Task: estimate the WC result for MoAg (R-3m) (remark: doubtful: it includes the strain energy of another functional's geometry).
Answer: energy relative to the Pmma phase 11.18 meV atom⁻¹

Q: What does TM give for GeSe (P63mc) (remark: doubtful: it includes the strain energy of another functional's geometry)?
A: The energy relative to the Pmma phase is 172.3 meV atom⁻¹.

Task: estimate the RPA@r²SCAN result for LaNi2In (R-3m).
Answer: energy relative to the Pmma phase 68.37 meV atom⁻¹

Q: What does SCAN give for NiIn5 (I4/mcm) (remark: doubtful: it includes the strain energy of another functional's geometry)?
A: The energy relative to the Pmma phase is 8.62 meV atom⁻¹.